Calculations on the reaction Hf(OtBu)4 → C16H35HfO4* + H* (by C-H scission; Hf(OtBu)4 = tetrakis(tert-butoxo)hafnium) at a full inhibitor layer of ethanol (bound by EtOH → C2H5O* + ½ H2; 5.7 per nm²), less one molecule per cell, on bare ruthenium(0001) (in-plane cell area 1.57 nm²) with r²SCAN+rVV10 (remark: an unconfirmed saddle; the inhibitors move aside, over an unknown barrier) yield a C–H distance of the forming or breaking bond in the activated complex of 1.57 Å, a H–Ru distance of the forming or breaking bond in the activated complex of 1.69 Å and a C–Ru distance of the forming or breaking bond in the activated complex of 2.27 Å.